Simulation summary

When the recoil ejection of OH from the surface of hydroxylated α-Al2O3(0001), with 5.1 terminal OH and 5.1 bridging OH per nm² (kick along the outward normal to the group OH as a whole, which has 1 O-Al bond to the surface and whose O lies 0.61 Å below the highest atom, 1.37 nm² cell at 0 K) is calculated with DFT-r2SCAN, the initial length of the O–Al bond to the surface is 1.70 Å, the r(O–H) within the group, before the kick is 0.96 Å, the group Bader charge q$_{Bader}$ before recoil is -0.82 e, the net atomic charge from Bader analysis of the O atom about to be kicked is -1.45 e and the pre-recoil average Bader net charge of the aluminum atoms bonded to it is 2.47 e.